{"formula": "VCdO3Cl", "sg": "Pnma, #62", "case": "at 300 kelvin", "xc": "r²SCAN", "median group velocity of heat-carrying phonons along the direction of highest thermal conductivity [km s⁻¹]": 2.2, "median heat-carrier lifetime in the most thermally conductive direction [ps]": 0.91}
{"formula": "PrBr3", "sg": "P63/m, #176", "case": "at 300 kelvin", "xc": "r²SCAN+rVV10", "median group velocity of heat-carrying phonons along the direction of highest thermal conductivity [km s⁻¹]": 1.5, "median heat-carrier lifetime in the most thermally conductive direction [ps]": 4.4}
{"formula": "brannerite-type CdV2O6", "sg": "C2/m", "case": "at 300 K", "xc": "r²SCAN", "median speed of heat-carrying phonons along the lowest-κ direction [km s⁻¹]": 1.9, "median phonon lifetime (heat-carrying modes, minimum-κ direction) [ps]": 3.3}
{"formula": "MnF4", "sg": "P21/c, #14", "case": "at 300 kelvin", "xc": "r²SCAN+U+rVV10", "median group velocity of heat-carrying phonons along the direction of highest thermal conductivity [km s⁻¹]": 1.9, "median heat-carrier lifetime in the most thermally conductive direction [ps]": 5.8}
{"formula": "ZrGeTeSe3", "sg": "Cmc21, #36", "case": "at 300 kelvin", "xc": "r²SCAN+rVV10", "median speed of heat-carrying phonons along the lowest-κ direction [km s⁻¹]": 1.3, "median phonon lifetime (heat-carrying modes, minimum-κ direction) [ps]": 71}
{"formula": "SnCaTeO6", "sg": "P312, #149", "case": "at 300 kelvin", "xc": "r²SCAN", "median speed of heat-carrying phonons along the lowest-κ direction [km s⁻¹]": 1.6, "median phonon lifetime (heat-carrying modes, minimum-κ direction) [ps]": 16}
{"formula": "CrV2S6", "sg": "P2/c", "case": "at 600 K", "xc": "r²SCAN+rVV10", "median speed of heat-carrying phonons along the lowest-κ direction [km s⁻¹]": 2.0, "median phonon lifetime (heat-carrying modes, minimum-κ direction) [ps]": 17}
{"formula": "AlGeTe3", "sg": "P-31m, #162", "case": "at 600 kelvin", "xc": "r²SCAN+rVV10", "median speed of heat-carrying phonons along the lowest-κ direction [km s⁻¹]": 1.3, "median phonon lifetime (heat-carrying modes, minimum-κ direction) [ps]": 27}
{"formula": "β-Y2NCl3", "case": "at 600 kelvin", "xc": "r²SCAN", "median speed of heat-carrying phonons along the lowest-κ direction [km s⁻¹]": 1.2, "median phonon lifetime (heat-carrying modes, minimum-κ direction) [ps]": 7.0}
{"formula": "CuGd2KS4", "sg": "Cmcm, #63", "case": "at 300 kelvin", "xc": "r²SCAN", "median group velocity of heat-carrying phonons along the direction of highest thermal conductivity [km s⁻¹]": 1.6, "median heat-carrier lifetime in the most thermally conductive direction [ps]": 14}
{"formula": "TlCoPaS3", "sg": "Cmcm", "case": "at 300 K", "xc": "r²SCAN", "median speed of heat-carrying phonons along the lowest-κ direction [km s⁻¹]": 1.3, "median phonon lifetime (heat-carrying modes, minimum-κ direction) [ps]": 21}
{"formula": "SbP5", "sg": "Cm", "case": "at 600 K", "xc": "r²SCAN+rVV10", "median group velocity of heat-carrying phonons along the direction of highest thermal conductivity [km s⁻¹]": 2.7, "median heat-carrier lifetime in the most thermally conductive direction [ps]": 3.1}